r2SCAN run on triclinic Ta₈MnMo (P1̄), under 10 GPa finished: maximum distance from Mn to its first-shell neighbors = 2.682 Å, dilatation ΔV/V = -4.263 %
r2SCAN run on orthorhombic MnFe₂ (Cmcm), ε_biax = -2.4% in the (100) plane finished: maximum distance from Mn to its first-shell neighbors = 2.491 Å, out-of-plane strain normal to (100) = 1.876 %